{"formula": "Hf3CSb", "sg": "Cmcm", "case": "B substituting for C, 1 in 6", "xc": "HSE06 hybrid DFT", "substitution energy [eV]": 0.6}